Calculated properties

* V_N–2H complex near the interface of SiO2 on the polar GaN faces, SiO2/GaN interface 1, gallium-polar (0001) orientation of the GaN, 1.3 Å into the GaN: HSE06 (remark: one site in one model; the defect moves or rebonds away from this site; includes a wider rearrangement of the stack; an unsure charge correction; the passivant doesn't stay bonded at the defect; its depth differs with its charge; not checked against measurements) binding energy (positive if bound) relative to 2 separate atoms of interstitial H 4.8 Å into the GaN (Fermi level at the VBM of GaN) 0.73 eV